First-principles data

formula, symmetry, method, result
VNi4Al3, P4/mmm, r2SCAN meta-GGA, computed energy band gap 0.0 eV
tetragonal VWFe2, P4/mmm, r2SCAN meta-GGA, average Bader charge of V 0.84 e; average Bader charge of W 0.04 e; average Bader charge of Fe -0.44 e
monoclinic Y3Ni4Al2, C2/m, r2SCAN meta-GGA, hyperbolic spectral bandwidth Δ(ħω) 0.00 eV; average interband ε₂ between 800 and 2500 nm 37
monoclinic Mg5SnO4(BO3)2, C2/m, r2SCAN shifted to the HSE06 gap, zero-frequency electronic refractive index 1.70; optical dielectric constant 2.90; refractive index n (λ = 589 nm) 1.72; long-wavelength Δn 0.026; birefringence Δn at 589 nm 0.027; reciprocal dispersive power 62
Ni4ZnGa3, P4/mmm, r2SCAN meta-GGA, elastic modulus c11 285 GPa; elastic modulus c12 73.4 GPa; elastic modulus c13 166 GPa; elastic modulus c33 190 GPa; elastic modulus c44 106 GPa; elastic modulus c66 13.4 GPa
monoclinic Pb(HF2)F3, C2/c, r2SCAN+rVV10, energy above the convex hull 63 meV per atom; E_coh 3.33 eV atom⁻¹; mass density 5.82 g/cm3; formation energy per atom including spin-orbit coupling -1.880 eV atom⁻¹
La8RhGe5, I-4, r2SCAN meta-GGA, electron occupation of the 5d subshell per lanthanum atom 2.0; occupied La 5d band centre relative to EF -1.78 eV; electron occupation of the 4f subshell per lanthanum atom 0.2; occupied La 4f band centre relative to EF -1.20 eV; electron occupation of the 4d subshell per rhodium atom 8.4; occupied Rh 4d band centre relative to EF -2.39 eV
orthorhombic Cm2S3, Pnma, r2SCAN meta-GGA, effective electron mass in the b direction 0.34 m₀; electron effective mass me* along the c direction 0.50 m₀; electron effective mass me* along the a direction 0.74 m₀